Simulation summary

At the GGA-PBE level, orthorhombic SnSiO$_{4}$ (space group Cmmm, orthorhombic) (+3% [010]/[100] shear strain) shows a harmonic mean of the directional hole effective masses of 1.559 m₀.
According to GFN1-xTB (tight binding), tetragonal Al$_{4}$SbAs$_{2}$P (space group P$\bar{4}$2m, tetragonal) has a volume per atom of 22.4 A^3/atom.
At the PET-MAD-S 1.6 (machine-learned potential) level, LaAlRu (space group Imma) shows a volume per atom of 20.2 A^3/atom.
At the PBE+D3(BJ) level, WMoS4 (space group P-6m2) (+2.4% biaxial strain in the (0001) plane) shows a volume per atom of 18.0 A^3/atom.
At the GGA-PBEsol level, α-cristobalite SiO2 (space group P41212) (remark: doubtful: it includes the strain energy of another functional's geometry) shows a heat of formation of -2.88 eV/atom. When it is measured, the formation enthalpy is -909.5 kJ/mol (α-cristobalite, 298 K).
According to DFT-LDA, cubic SnSi$_{7}$ (tin silicide) (space group P$\bar{4}$3m, cubic) has a B$_{0}$ of 87 GPa.
At the GGA-PBE level, monoclinic GaAlSb$_{2}$ (gallium aluminum antimonide) (space group Cm, monoclinic) (Cm site ordering, fraction of unlike pairs = 39%) shows a heat of formation of -0.16 eV/atom.
At the EAM (force field) level, L12 Fe$_{3}$Ni (-3.6% (111) biaxial strain) shows a volume per atom of 10.0 A^3/atom.